Relaxed structures from a DFT study of the aqueous cleavage of the W-N bond of WO2(OH)-NHWO2OH (a cluster model of the oxidised surface of a nitride of W) by HF with H3O⁺; 3 further explicit waters, its parts already together

They can include metastable forms and fragments. Learned potentials proposed many of the starting structures.

The reactants' complex (1 F, 13 H, 1 N, 10 O and 2 W atoms, charge +1, singlet), relaxed in B3LYP-D4 in a continuum of water:
27
pbc="F F F"
O -2.924 2.345 -0.372
W -1.22 2.257 -0.21
O -0.604 1.921 -1.802
O -0.688 4.066 0.043
N -0.877 0.206 0.282
W 1.209 -0.497 0.417
O 0.952 -0.833 2.123
O 1.916 1.072 0.401
O -0.005 -2.421 0.022
F -0.222 0.479 3.788
O -0.127 -2.624 -2.668
O -0.857 2.306 1.948
O 2.698 -1.583 -0.036
O 0.91 -0.327 -1.771
H 0.253 4.303 0.121
H -1.351 -0.065 1.15
H -0.092 -2.696 -0.926
H 0.298 -0.114 3.165
H 0.307 -3.196 0.517
H -1.346 -0.328 -0.458
H 0.436 -3.233 -3.174
H -0.573 3.162 2.311
H -0.674 1.611 2.63
H 2.625 -2.552 -0.077
H 0.528 -1.108 -2.256
H -0.99 -2.631 -3.113
H 0.418 0.48 -2.054

An intermediate (1 F, 13 H, 1 N, 10 O and 2 W atoms, charge +1, singlet), relaxed in B3LYP-D4 in a continuum of water:
27
pbc="F F F"
O 0.025 2.038 -2.387
W -0.685 0.339 -2.368
O -1.952 0.267 -3.536
O 0.504 -0.874 -2.743
N -1.413 -0.132 -0.541
W -0.352 0.772 1.466
O -0.016 1.484 2.999
O 1.207 0.67 0.673
O -0.559 -1.07 1.975
F -1.051 2.347 0.614
O 2.091 -1.416 -0.658
O 2.245 2.442 -1.216
O 0.701 -3.061 0.6
O -2.607 0.741 1.941
H 1.202 -3.64 1.197
H -2.401 0.137 -0.455
H -0.957 -1.293 2.833
H -3.014 1.604 2.132
H 1.556 -2.175 -0.142
H 0.96 2.229 -1.982
H 1.874 -0.575 -0.149
H 2.085 1.832 -0.464
H -1.376 -1.149 -0.394
H 0.199 -2.437 1.18
H 1.624 -1.294 -1.532
H -2.898 0.14 2.647
H 3.01 2.076 -1.689

An intermediate (1 F, 13 H, 1 N, 10 O and 2 W atoms, charge +1, singlet), relaxed in B3LYP-D4 in a continuum of water:
27
pbc="F F F"
O 2.803 -0.502 1.381
W 1.812 0.873 1.052
O 2.849 2.231 0.939
O 0.532 1.118 2.404
N 1.02 0.602 -0.816
W 0.068 -1.347 -1.376
O -1.436 -0.647 -1.748
O -0.2 -3.097 -2.012
O -0.093 -1.591 0.449
F 1.041 -0.86 -2.979
O -3.09 1.485 0.358
O -1.777 -0.407 1.957
O -0.989 2.521 -1.059
O 2.177 -2.163 -0.888
H 0.389 1.993 2.81
H 1.736 0.819 -1.523
H -0.819 -1.187 1.049
H -3.699 1.037 -0.248
H 0.504 -3.77 -1.993
H -1.761 2.179 -0.54
H -2.719 0.77 0.92
H 0.267 1.34 -0.934
H -1.117 0.154 2.415
H -2.222 -0.927 2.646
H 2.861 -2.132 -1.578
H 2.594 -1.834 -0.066
H -0.731 3.345 -0.619

An intermediate (1 F, 13 H, 1 N, 10 O and 2 W atoms, charge +1, singlet), relaxed in B3LYP-D4 in a continuum of water:
27
pbc="F F F"
O 2.038 -1.014 0.628
W 1.626 0.582 0.098
O 1.514 0.442 -1.627
O 3.239 1.575 0.276
N -0.47 0.206 0.6
W -2.19 0.246 -0.73
O -3.306 0.447 0.564
O -1.754 1.863 -1.185
O -2.049 -1.926 -0.338
F -3.431 -0.283 -2.091
O 0.673 2.629 -0.13
O 1.383 1.256 2.308
O 0.296 -3.032 -0.448
O -0.829 -0.533 -2.35
H 3.728 1.611 1.115
H -0.72 0.923 1.29
H -1.148 -2.4 -0.366
H 0.118 -0.251 -2.283
H -2.514 -2.232 0.458
H -0.488 -0.674 1.124
H -0.208 2.617 -0.573
H 1.45 0.542 2.964
H 1.953 1.975 2.628
H 0.958 -2.427 -0.052
H 0.378 -3.862 0.046
H 0.585 3.197 0.653
H -0.831 -1.477 -2.58

An intermediate (1 F, 13 H, 1 N, 10 O and 2 W atoms, charge +1, singlet), relaxed in B3LYP-D4 in a continuum of water:
27
pbc="F F F"
O -1.403 0.735 -1.039
W -0.991 -0.971 -0.94
O -2.627 -1.859 -1.316
O -0.089 -1.274 -2.38
N 0.847 -0.633 0.145
W 2.208 1.107 -0.197
O 2.955 2.761 -0.766
O 3.582 0.428 0.552
O 2.248 0.304 -1.91
F 0.328 2.365 -1.342
O -1.8 -0.894 1.154
O -1.269 1.529 2.114
O -0.501 -3.036 -0.079
O 1.24 1.762 1.254
H 2.43 3.418 -1.254
H 0.674 -0.672 1.153
H -1.2 -3.695 -0.23
H 0.284 1.704 1.536
H -1.647 -0.02 1.614
H -1.877 2.179 1.722
H 1.519 -0.182 -2.346
H -0.476 1.749 -1.265
H 1.459 -1.432 -0.059
H -3.314 -1.978 -0.639
H 0.333 -3.463 -0.342
H -1.591 -1.603 1.785
H -1.324 1.671 3.074

The products' complex (1 F, 13 H, 1 N, 10 O and 2 W atoms, charge +1, singlet), relaxed in B3LYP-D4 in a continuum of water:
27
pbc="F F F"
O 2.028 -0.158 -0.647
W 1.967 1.545 0.273
O 3.025 1.292 1.615
O 2.845 2.571 -0.801
N 1.04 3.312 1.231
W -1.742 -1.578 -1.124
O -3.415 -1.59 -1.556
O -1.043 -0.29 -2.063
O -1.795 -0.595 0.547
F -1.223 -3.084 -2.208
O 0.301 -2.16 -0.269
O 0.346 0.607 1.5
O 0.06 1.858 -0.896
O -2.215 -3.297 0.337
H 0.655 0.061 2.241
H 0.494 3.879 0.574
H -2.352 -0.935 1.266
H 1.759 3.924 1.631
H 0.711 -2.932 -0.692
H 0.966 -1.419 -0.34
H -2.737 -4.035 -0.021
H 0.086 2.581 -1.543
H 0.41 3.041 1.993
H 2.087 -0.129 -1.617
H -0.322 1.067 -1.362
H -1.47 -3.696 0.817
H -0.465 0.16 1.116

The reactants' complex (1 F, 13 H, 1 N, 10 O and 2 W atoms, charge +1, singlet), relaxed in B3LYP-D4 in a continuum of water:
27
pbc="F F F"
O -2.617 1.05 -0.106
W -0.928 1.34 -0.259
O -0.559 0.961 -1.911
O -0.975 3.287 -0.223
N -0.339 -0.641 0.423
W 1.417 -1.847 -0.083
O 1.634 -2.347 1.556
O 2.483 -0.487 -0.275
O -0.304 -3.388 -0.152
F -2.653 4.61 1.059
O 1.218 1.789 0.185
O -0.906 1.554 2.047
O 2.358 -3.159 -1.097
O 0.376 -1.552 -2.072
H -0.156 3.783 -0.393
H -0.327 -0.6 1.448
H -0.562 -3.729 -1.025
H -1.992 4.091 0.558
H -0.2 -4.159 0.43
H -1.154 -1.225 0.202
H 1.864 1.049 0.043
H -1.795 1.631 2.432
H -0.387 2.287 2.421
H 2.074 -4.088 -1.1
H 0.042 -0.641 -2.256
H 1.486 2.262 0.99
H 0.903 -1.831 -2.839
